DFT results

When Li2In5As3Te4 (space group I-4m2) is calculated with r²SCAN+rVV10, the net spin moment is 0.00 μB/atom. We ran HSE06 on GeSi (space group P2₁, no. 4) and found that its theoretical energy gap is 1.00 eV. When Si0.5Ge0.5 (alloy, amorphous) is measured, the optical gap is 1.45 eV (film, hydrogenated a-Si,Ge:H, about 50 at.% Ge, glow discharge, Tauc plot). When the (0001) surface of Hg3ZnF4 (space group R-3) is calculated with r²SCAN+rVV10 (remark: a learned potential puts a cut that couldn't be used 0.70 J/m² lower; the crystal distorts in a learned potential), the depth of the valence band maximum below the vacuum level in semilocal DFT is 7.43 eV and the electron affinity χ from a semilocal functional is 6.05 eV. When MnFeTiSb₂P₆O₂₄ (space group P1, no. 1) is calculated with r²SCAN+U, the formation energy from the elements is -2.32 eV per atom.